First-principles data

We ran TASK on r²SCAN geometries on Tl-doped 3C-SiC (F-43m) with 6.25% of the C sites substituted (3.0×10²¹ cm⁻³) (periodic array of neutral dopants, at the undoped r2SCAN lattice, no spin-orbit coupling) (remark: not checked against measurements; the valence band edge is ill-defined) and found that its calculated centroid of the second-lowest majority-spin impurity band in the band gap, measured from the valence band maximum is 1.72 eV, its calculated bottom of the second-lowest in-gap impurity band in the majority-spin channel, referenced to the valence band maximum is 1.26 eV, its calculated upper edge of the second-lowest majority-channel impurity band within the gap, above the valence-band edge is 2.19 eV, its occupation of the second majority-spin in-gap impurity band counted up from the lowest is 78 %, its fraction of the second-lowest majority-spin impurity band in the gap localized on Tl is 32 % and its 2nd-lowest majority-spin in-gap IB weight on Tl's neighbors is 24 %. When the N–Zn complex (NO–ZnSn) in rutile SnO₂ [No. 136] (charge 0, spin 1/2, about C1 symmetry, nucleus: Sn with 6 O at 2.02 to 2.27 Å, 3.12 Å from the atom with the most spin) is calculated with r²SCAN on HSE06 geometries (remark: the isotropic part lacks core polarization), the Fermi contact term of the ¹¹⁹Sn hyperfine interaction is -258 MHz and the anisotropic ¹¹⁹Sn hyperfine coupling constant b (A∥ = a + 2b) is -16.1 MHz. When the reaction AlH(CH3)2* → AlH(CH3)* + CH3* on Al/Ni-terminated NiAl(110) precovered with 22.4 Ni per nm² (0.94 nm² cell) is calculated with harmonic transition-state theory on optB88-vdW//rev-vdW-DF2 (remark: the same calculation in rev-vdW-DF2 missed its lab check on clean surfaces' barriers; the surface itself rearranges; the program warned about an electronic state; the layer rearranges into a higher form than its reference, and a lower one may exist; an adsorbed state may be short-lived; it may split as it lands), the log10 of the forward rate coefficient in s⁻¹ at 200 °C is 8.8, the log10 of the forward rate coefficient in s⁻¹ at 300 °C is 9.5 and the log10 of the forward rate coefficient in s⁻¹ at 400 °C is 10.1. When the reaction Al-O + H2 → Al-H + H-O of one molecule with one Al-O bond in vitreous Al₃O₃N (at one 1.79 Å bond picked as typical, with the attacked Al bonded to 2 O and 2 N, and the leaving O to 3 Al at angles of 119° and 139° to the bond, at the transition state) is calculated with r²SCAN+rVV10 (remark: a learned potential made the glass; other bonds change too; the attacked bond doesn't fully break), the Bader charge on Al at the site of attack is 2.43 e, the Bader charge of the leaving oxygen is -1.57 e, the Bader charge q of the attacking H from the incoming molecule is -0.76 e and the net Bader charge on the transferring H is 0.64 e. We ran DFT-HSE06 on an As vacancy near the interface of Al2O3 on In-terminated InAs(001) (5.1 Å into the InAs from interface 1, the upper cation-terminated (001) face of InAs against Al2O3, at a site bonded to 4 In) (remark: one site in one model; this method missed its lab check) and found that its A_iso(115In) of the atom with the highest spin population, q = 0 is 3263.6 MHz. We ran DFT-PBEsol on the band of the antisymmetric deformation of CH3 bonded to In and Mo (the higher in wavenumber of 2 such; one mode per cell) at the reacting site after the step InMe3 → InMe2* + Me* on bare Mo(110) (1.1 nm² cell) (remark: such values missed their lab check in r2SCAN+rVV10; the product may have lower forms) and found that its ω_harm is 1353 cm⁻¹. We ran rev-vdW-DF2//r²SCAN+rVV10 on CoCp2 adsorbed on aminated monoclinic HfO2(001), with 3.8 bridging NH2 and 3.8 bridging OH per nm² (coverage 0.95 per nm², intact) (remark: not checked against measurements; the surface is metastable, as it has a lower form) and found that its adsorption energy, defined as E(adsorbate/surface) − E(surface) − E(free adsorbate) is -0.52 eV. We ran ωB97X-D3(BJ) on gaseous Sb(N(CH3)2)2I and found that its molecular dipole moment is 2.35 D. When substitutional Fe on the Zn site (FeZn) in cubic ZnTe (net spin 4 μB at charge 0 and 3 μB at charge -1) is calculated with DFT-HSE06 (remark: such values missed their lab check), the emission linewidth at 0 K for electron capture by the 0 charge state is 0.12 eV and the emission linewidth at 0 K for hole capture by the -1 charge state is 0.12 eV. When Mg on In's site next to a vacancy of In in bixbyite In2O3 [Ia-3] (in its lowest form at each charge) is calculated with DFT-HSE06 (remark: the supercell may bias an open shell's anisotropy; not checked against measurements), the defect level E(0/-1) − E_v, hydrostatic strain with ΔV/V₀ = -1.5% is 1.535 eV, the defect level E(0/-1) − E_v, hydrostatic strain with ΔV/V₀ = +1.5% is 1.607 eV, the (0/-1) transition level above the valence band maximum under -2% biaxial (001) in-plane strain, for the lowest-energy orientation is 1.516 eV, the (0/-1) transition level above the valence band maximum under +2% biaxial (001) in-plane strain, for the lowest-energy orientation is 1.557 eV, the (0/-1) charge transition level above the VBM at -1% strain under uniaxial stress along [110], most favorable defect orientation is 1.509 eV and the (0/-1) charge transition level above the VBM at +1% strain under uniaxial stress along [110], most favorable defect orientation is 1.577 eV. When interstitial O near the SiO₂/4H-SiC interfaces on both polar faces (model 3) (0.3 Å into the 4H-SiC from interface 1, the Si face, (0001), of 4H-SiC against SiO2, bonded to 2 Si at charge 0, bonded to 2 Si at charge -2) is calculated with DFT-HSE06 (remark: one site in one model; its depth differs with its charge; this method missed its lab check), the A_iso(17O) of the atom with the highest spin population, q = -1 is -44.0 MHz. We ran HSE06 on r²SCAN geometries on a Ga atom (neighbours O at 1.85, 1.87, 1.92 and 1.97 Å; H at 1.75 Å; nearest metal Zn at 2.86 Å; 1.75 Å from the defect) at interstitial H (charge -1; as H on metal; nearest metals Ga at 1.8 Å, Zn at 1.8 Å, Zn at 2.8 Å, In at 2.9 Å and Ga at 3.1 Å) in amorphous oxide with a metal composition of In:Ga:Zn = 1:3:2 (remark: such values missed their lab check; a learned potential made the glass; usually not the lowest form at this charge) and found that its ⁷¹Ga quadrupole coupling C_Q (eQV_zz/h) is 7.2 MHz and its η_Q is 0.43. When interstitial C in diamond-cubic Ge [Fd-3m] (at the measured lattice, charge +1, spin 1/2, about C2v symmetry, nucleus: Ge with 4 Ge at 2.43 to 2.45 Å, 5.54 Å from the atom with the most spin, mean of 4 alike) is calculated with DD-PBE0 on HSE06 geometries, the Voronoi atomic spin population ρ is 0.012 electrons. We ran rev-vdW-DF2 with HSE06 band edges on interstitial Ar in HfSiO4 [I41/amd] (with the pure elements as reservoirs) (remark: a lower state may be missing; not checked against measurements) and found that its formation energy with the Fermi level at midgap is 7.42 eV and its defect charge state q (E_F at midgap) is 0.00 e. When Ni(EtCp)2 adsorbed on Ni/Si-terminated NiSi(111) precovered with 3.9 CH3 per nm² (1.54 nm² cell) is calculated with RPBE//rev-vdW-DF2 (remark: the same calculation in rev-vdW-DF2 missed its lab check on clean surfaces), the energy of adsorption (negative = exothermic) is 0.36 eV and the adsorption energy penalty vs. the clean surface (positive = weaker binding) is 0.95 eV. When the reaction Zr(CF3COO)4* + 4 H* (on O) → Zr vacancy holding 4 H + Zr(CF3COO)4(g) at a top Zr atom (originally bonded to 6 O) on m-ZrO₂(1̄11), clean surface (1.33 nm² cell) is calculated with r²SCAN+rVV10 (remark: not checked against measurements; a state may be metastable), the etch product desorption energy is 6.69 eV. We ran r²SCAN+rVV10 on an N atom (in C2H6N; bonded to 2 C, and to Ti of the surface) of the adsorbed product of the step Sn(NMe2)4 → Sn(NMe2)3* + NMe2* on clean TiN(100) (coverage 0.86 per nm²) (remark: the product may have lower forms) and found that its N-C bond distance is 1.44 angstrom, its distance from adsorbate N to the bonded surface Ti atom is 2.01 angstrom and its vertical position with respect to the top non-H surface atom prior to adsorption is 2.1 angstrom. We ran DFT-HSE06 on the H–H complex (Hᵢ–Hᵢ) in zircon-type ZrSiO₄ (charge -1, spin 1/2, about C1 symmetry, nucleus: Zr with 8 O at 2.19 to 2.33 Å and 1 H at 2.31 Å, with the most spin) (remark: hardly checked against measurements for such a metal; this charge is never the stable one; the orbital term is left out, and may be large; the isotropic part lacks core polarization) and found that its axial hyperfine parameter b of ⁹¹Zr (defined by A∥ = a + 2b) is 22.2 MHz. When Tc on Si's site in beta-Si3N4 [P63/m] (net spin 1 μB at charge 0 and 0 μB at charge -1) is calculated with HISS (remark: such values missed their lab check), the emission linewidth at 0 K for electron capture by the 0 charge state is 0.53 eV and the emission linewidth at 0 K for hole capture by the -1 charge state is 0.53 eV. When an O atom (neighbours In at 2.07 Å (which has 5 O), In at 2.13 Å (5 O), In at 2.17 Å (5 O), In at 2.42 Å (6 O); 3.99 Å from the defect) at an O vacancy (charge +2; the missing O was bonded to 2 In and 1 Zn; nearest metals Zn at 1.5 Å, In at 2.1 Å, Zn at 2.7 Å, In at 2.9 Å and Zn at 3.1 Å) in amorphous In-Zn-O with In:Zn = 2:1 is calculated with r²SCAN ΔSCF (remark: not checked against measurements; a learned potential made the glass; without the cell's charged background, about 0.2 eV higher per unit of positive charge), the oxygen 1s core-level binding energy minus its mean value in the film without defects is -0.20 eV. We ran RPBE ΔSCF on r²SCAN+rVV10 geometries on a surface W atom (bonded to 10 W, and to S of the adsorbate; 0.1 Å above the adsorbate-free surface's top heavy atom; one of 2 alike) beside intact adsorbed H2S on bare W(110) (coverage 0.88 per nm²) (remark: its lab check passed, but had no case like this; at best metastable, as a reacted form is lower) and found that its W 4f7/2 BE (vs. E_F, one-point calibration to experiment) is 31.21 eV and its XPS chemical shift of W 4f7/2 from the substrate component is -0.19 eV. When an isolated Bi adatom on the bare GaN(101̄0) surface is calculated with transition-state theory on PBEsol with r²SCAN+rVV10's prefactor (remark: the same calculation in r2SCAN+rVV10 missed its lab check on barriers), the rate constant k_hop(25 °C) per path, second easiest direction is 7.4e-12 s⁻¹, the rate constant k_hop(100 °C) per path, second easiest direction is 5.3e-07 s⁻¹, the rate constant k_hop(250 °C) per path, second easiest direction is 0.18 s⁻¹ and the rate constant k_hop(400 °C) per path, second easiest direction is 210 s⁻¹. We ran DFT-PBEsol on the band of the O-H stretch of weakly hydrogen-bonded OH bonded to Hf and two La (one mode per cell) at the reacting site before the step O-H* + O-HfCl3* → (O)2HfCl2* + HCl (earlier: HfCl4 binds at O-H and loses Cl as HCl) on hydroxylated h-La₂O₃(0001) slab carrying 10.0 OH groups per nm² (1.2 nm² cell) (remark: not checked against measurements; one of several forms of this termination) and found that its IR intensity per cell with the field normal to the surface is 18 km/mol. We ran DFT-r2SCAN on S bound to the N vacancy in tantalum nitride (TaN) [No. 189] (S next to 5 Ta and 2 N) and found that its S vibrational energy ħω (lowest of three modes, frozen host lattice) is 56 meV, its ħω_2 of S in the frozen host (ω_1 ≤ ω_2 ≤ ω_3) is 61 meV and its highest vibrational mode energy ħω of S (host atoms fixed) is 63 meV. We ran harmonic transition-state theory on r²SCAN+rVV10//rev-vdW-DF2 on adsorbed CH₂CHC → adsorbed CHCHC + adsorbed H on η2-CuAl(001) with Al/Cu termination, lattice axes labelled so that b < c < a (remark: the same calculation in rev-vdW-DF2 missed its lab check on barriers) and found that its log10 of the forward rate coefficient in s⁻¹ at 200 °C is -0.2, its log10 of the forward rate coefficient in s⁻¹ at 300 °C is 2.2, its log10 of the forward rate coefficient in s⁻¹ at 400 °C is 3.8 and its log10(k_rev/s⁻¹) at 300 °C, per site at unit coverages is 6.5. When a (110) superlattice of perovskite BaTiO3 and BaZrO3 (1 and 1 cation planes in turn, stress-free, space group P4mm, pseudocubic axes a ≤ b) is calculated with r²SCAN+rVV10 (remark: not checked against measurements), the lattice constant a is 4.066 angstrom, the unit-cell dimension b is 4.066 angstrom, the unit-cell edge length c is 4.181 angstrom, the volume per f.u. is 69.13 Å³ and the average cation–anion–cation bond angle between linked octahedra is 175.4 deg. We ran B3LYP-D4/C-PCM on the first transition state in the aqueous cleavage of the Si-Si bond of Si(OH)F-Si on an edge of a ten-atom cage cut from silicon and capped with H, as on a (100) face (a cluster model of silicon) by NH2O⁻ (3 further explicit waters, etchant at 1 mol/L, associative path; at this point: Si-O forms and H transfer) and found that its length of the Si–Si bond to the leaving group is 2.367 angstrom, its magnitude of the imaginary frequency ν‡ is 990 cm⁻¹, its forming Si–O bond distance is 2.014 angstrom and its bond angle between the attacking and departing groups is 85 deg. We ran DFT-HSE06 on a V_O–F pair near the Al₂O₃/Al₀.₂₅Ga₀.₇₅N(0001) heterointerface (1.1 Å into the amorphous Al2O3 from interface 2, the N face, (000-1), of Al0.25Ga0.75N against Al2O3) (remark: one site in one model; shallow levels aren't counted) and found that its q (E_VBM ≤ E_F ≤ E_CBM, Al₀.₂₅Ga₀.₇₅N) is 1 e. When polar orthorhombic (Pca21) HfO₂ with Sr on 3.12% of the cation sites and Mo on 3.12% of the cation sites (stress-free, one quasi-random Hf30SrMoO64 cell, lowest unconstrained path found for polarization reversal in 32 formula units) is calculated with HSE06 on r²SCAN+rVV10 geometries (remark: not checked against measurements), the polarisation switching barrier is 30.7 meV per formula unit. We ran RPBE on substitutional Ag–V_Ru pair diffusion along the Σ3 (111)[11̄0] symmetric tilt grain boundary in CsCl-type RuAl (remark: not checked against measurements) and found that its segregation energy relative to the same defect in bulk RuAl (negative = favourable) is -1.17 eV. When Zn on Si's site in 3C-SiC [F-43m] (3C polytype, charge +1, spin 3/2, about Td symmetry, nucleus: C with 3 Si at 1.87 Å and 1 Zn at 2.07 Å, with the most spin, mean of 4 alike) is calculated with r²SCAN on HSE06 geometries, the Voronoi atomic spin population ρ is 0.394 electrons. We ran DFT-HSE06 on the As–Ga complex (AsGa–GaAs) in ZB GaAs (charge +1, spin 1/2, about Cs symmetry, nucleus: As with 4 Ga at 2.44 to 2.48 Å, 3.98 Å from the atom with the most spin, mean of 2 alike) (remark: probably depends on the cell's size; sensitive to the k-mesh) and found that its ⁷⁵As NQCC is 16.2 MHz, its quadrupolar asymmetry parameter η_Q is 0.59, its Voronoi atomic spin population ρ is 0.071 electrons, its PAW-sphere s spin population of the atom is 0.003 electrons, its atomic p spin population ρ_p (PAW sphere) is 0.039 electrons and its integrated d spin density inside the atomic PAW sphere is 0.001 electrons.